crystal, symmetry, case, functional, remark, result
ScAlGaN3(010), C2/c, 13.9 Å thin film, r2SCAN meta-GGA, -, calculated E_gap 1.7 eV
RbNaF2, P4/mmm, "(110) surface, 7.9 Å film", DFT (PBEsol), -, surface formation energy 0.1 J m-2
Na6S5O, P31m, -, DFT (PBEsol), doubtful, direction-averaged optical dielectric constant 3.701; direction-averaged n(0) 1.924
InAlN2, Cm, -, DFT (PBEsol), -, mean atomic volume 13 A^3/atom